{"compound": "Mn₆Si₂B", "space_group": "P-62m, no. 189", "method": "DFT (PBEsol)", "mean atomic volume [Å³/atom]": 10.3}